Computed values

At the ωB97X-D3(BJ) level, gaseous HfF4(AsH3)⁺ (doublet, in loosely held pieces, cation of: (arsine)tetrafluorohafnium) shows an E_ZPE of 0.867 eV.

According to ωB97X-D3(BJ), gaseous CdH⁺ (singlet, cation of: cadmium monohydride) has an E_ZPE of 0.116 eV and a harmonic vibrational wavenumber of 1874 cm⁻¹.